First-principles data

HSE06@PBE predicts that a rhombohedral GaBAsSb(11$\bar{2}$0) slab (space group #160) (film 7.6 angstroms in thickness) has an electron affinity of 3.95 eV.